Calculated properties

Rb$_{3}$CoH$_{6}$ (Fm$\bar{3}$m, cubic)
functional: MACE-MPA-0 (machine-learned potential)
remark: without LO-TO splitting
maximum zone-center phonon frequency (no LO-TO splitting): 1823 cm^-1

Nb$_{2}$Ru$_{2}$Au (P4/mbm, tetragonal), Cu on the Au site, 1 in 6
functional: r2SCAN meta-GGA
lattice parameter along the a axis: 7.340 Å
unit-cell parameter c: 3.044 Å
mean distance between the dopant and its 14 nearest neighbours: 3.026 Å
change in cell volume per atom: -0.484 %

Rb$_{2}$CdSbH(010) (P2$_{1}$/m, monoclinic), 4.7 Å film
functional: PET-OMat-S (machine-learned potential)
surface energy σ: 0.22 J/m²

Ba$_{2}$NbN$_{3}$ (C2/c, monoclinic), neutral missing Nb atom, 24-atom cell
functional: r2SCAN meta-GGA
computed largest gap near E$_{F}$: 1.199 eV
computed E$_{gap}$ (HOMO-LUMO): 0.123 eV

Ni$_{2}$InTe(100) (Pbcm, orthorhombic), 7.9 Å film
functional: r2SCAN meta-GGA
work function Φ: 4.50 eV

Cd$_{2}$SeTe(100) (P4/nmm, tetragonal), 6.2 Å film
functional: DFT (PBEsol)
work function Φ: 4.87 eV

Sr$_{3}$SiCl$_{2}$ (Immm, orthorhombic)
functional: r2SCAN+D3(BJ)
atomic volume: 30.6 Å3/atom

4H-tin disulfide, Lu on the Sn site, 1 in 8
functional: rev-vdW-DF2
energy of substitution: -3.04 eV

Sn$_{5}$SSe$_{4}$(100) (C2/m, monoclinic), 12.1 Å film
functional: DFT-LDA
remark: doubtful: the cells may differ in a second way, such as a distortion that only some of them made, so their differences needn't come from the stated change
ionization energy: 5.05 eV

Nb8W (I4/mmm), (110) surface, 20.8 Å film
functional: DFT (PBEsol)
electronic DOS in a window of about ±0.2 eV centered on the Fermi energy: 1.260 states/eV per atom

ZrTeS$_{4}$, Br on the S site (next to 2 Te and 1 Zr) in a sheet, 1 in 48
functional: HSE12s
remark: doubtful: the cells may differ in a second way, such as a distortion that only some of them made, so their differences needn't come from the stated change
conduction band minimum below the vacuum level: 4.67 eV

Ga$_{4}$NP$_{2}$Sb(11$\bar{2}$0) (P3m1, trigonal), 7.6 Å film
functional: r2SCAN meta-GGA
computed bandgap energy: 1.06 eV

MoTlOCl$_{4}$ (C2, monoclinic)
functional: rVV10
computed bandgap energy: 0.39 eV

U$_{2}$Fe$_{2}$Sn(100) (P4/mbm, tetragonal), 7.2 Å film
functional: MACE-MPA-0 (machine-learned potential)
surface energy σ: 1.45 J/m²

CaAg4ZnGa2 (R-3m), (10-10) surface, 3.9 Å film
functional: DFT (PBEsol)
surface energy σ: 0.95 J/m²

Ag$_{2}$GeSTe$_{2}$(100) (Cmc2$_{1}$, orthorhombic), 19.5 Å film
functional: DFT-LDA
ionization energy: 5.06 eV

YbCuBi (Cmc21)
functional: r2SCAN meta-GGA
lattice parameter along the a axis: 4.608 Å
b-axis lattice constant: 7.980 Å
unit-cell parameter c: 7.545 Å

TaNb2WC4 (R3m)
functional: DFT (PBEsol)
E$_{f}$: -0.45 eV atom⁻¹

Ga7AlP2As6 (R3m), Fe substituting for Ga (site 6 of 7), 1 in 21
functional: r2SCAN meta-GGA
energy of substitution: 1.68 eV

MgZn2O3 (P-3m1), (11-20) surface, 9.0 Å film
functional: rigid-ion Morse (force field)
surface energy σ: 1.96 J/m²

Mg$_{2}$Eu, slab model of the (10$\bar{1}$0) surface, about 11 Å thick, with Sr for the outermost Eu
functional: HSE06 hybrid DFT
total magnetic moment per atom: 1.31 μB per atom

K$_{2}$AlH$_{5}$ (P4/mmm, tetragonal)
functional: HSE06 hybrid DFT
computed largest gap near E$_{F}$: 3.280 eV
computed E$_{gap}$ (HOMO-LUMO): 3.280 eV

Mg$_{3}$PtPd$_{2}$ (P4/mmm, tetragonal)
functional: r2SCAN+SOC
atomic volume: 15.6 Å3/atom

SrCuAs (P6$_{3}$/mmc, hexagonal), Zn on the Cu site, 1 in 8
functional: r2SCAN meta-GGA
lattice parameter along the a axis: 4.228 Å
unit-cell parameter c: 8.726 Å
mean distance between the dopant and its 3 nearest neighbours: 2.474 Å
change in cell volume per atom: 0.959 %